1. TiO2:Sn (rutile, 1 Sn_Ti in 8 f.u.), commensurately strained (110) thin film on SnO2, film space group Cm, ideal rutile frame with b ≥ a: DFT (LDA) (remark: not checked against measurements; undoped rutile TiO2 comes out much too soft; includes local shifts around the defects) mean polar displacement of Ti along a 0.050 Å, mean polar displacement of Ti along b 0.050 Å, mean polar displacement of Ti along c 0.154 Å
2. perovskite polymorph of SrTiO3, (001) film clamped to the lattice of BaSnO3, space group Ima2, pseudocubic axes a ≤ b: r2SCAN+rVV10 (remark: not checked against measurements; omits the quantum motion that keeps real SrTiO3 non-polar) mean polar displacement of Ti along a 0.210 Å, mean polar displacement of Ti along b 0.210 Å, mean polar displacement of Ti along c 0.000 Å
3. rutile polymorph of TiO2, (111) film at -3% biaxial strain, space group Cm, the ideal rutile cell's axes a ≤ b: r2SCAN+rVV10 (remark: not checked against measurements; functionals disagree on how polar it is; undoped rutile TiO2 comes out much too soft) mean polar displacement of Ti along a 0.019 Å, mean polar displacement of Ti along b 0.019 Å, mean polar displacement of Ti along c 0.016 Å
4. Ruddlesden-Popper-type Sr3Ti2O7 in which Sr is partly replaced by La and Na (2 and 2, respectively, per 2 formula units), lowest arrangement found, stress-free, space group Cc, the ideal Ruddlesden-Popper cell's axes a ≤ b: DFT-PBEsol (remark: not checked against measurements; includes local shifts around the defects) mean polar displacement of Ti along a 0.007 Å, mean polar displacement of Ti along b 0.007 Å, mean polar displacement of Ti along c 0.101 Å
5. a (111) superlattice of perovskite SrTiO3 and BaTiO3, 2 and 2 cation planes in turn, stress-free, space group Cm, pseudocubic axes a ≤ b ≤ c: DFT-PBEsol (remark: not checked against measurements; omits the quantum motion that keeps real SrTiO3 non-polar) mean polar displacement of Ti along a 0.073 Å, mean polar displacement of Ti along b 0.075 Å, mean polar displacement of Ti along c 0.085 Å
6. perovskite-type BaTiO3 in which tin replaces 6 of the titanium atoms in 8 formula units, one stress-free SQS supercell, P4mm symmetry, a_pc ≤ b_pc ≤ c_pc: DFT (LDA) (remark: not checked against measurements; includes local shifts around the defects) mean polar displacement of Ti along a 0.000 Å, mean polar displacement of Ti along b 0.000 Å, mean polar displacement of Ti along c 0.137 Å, ionic polarization from formal charges 5.9 μC/cm²
7. perovskite-type SrTiO3 in which barium replaces 1 of the strontium atoms in 8 formula units, stress-free, space group P1, pseudocubic axes a ≤ b ≤ c: DFT (LDA) (remark: not checked against measurements; functionals disagree on how polar it is; omits the quantum motion that keeps real SrTiO3 non-polar; includes local shifts around the defects) mean polar displacement of Ti along a 0.014 Å, mean polar displacement of Ti along b 0.019 Å, mean polar displacement of Ti along c 0.012 Å
8. Ca-doped, O-deficient anatase TiO2 (1 Ca_Ti + 1 V_O in 8 f.u.), lowest-energy configuration found, zero stress, space group Cm, ideal anatase axes with a ≤ b: r2SCAN+rVV10 (remark: not checked against measurements; the anatase cell is probably only metastable; includes local shifts around the defects) mean polar displacement of Ti along a 0.000 Å, mean polar displacement of Ti along b 0.028 Å, mean polar displacement of Ti along c 0.006 Å